## monoclinic PtCl2Br2 (space group P2/m, no. 10)
r2SCAN+D3(BJ) results
remark: doubtful
lowest q = 0 optical phonon frequency ν_opt (minus sign if imaginary): 53.30 cm^-1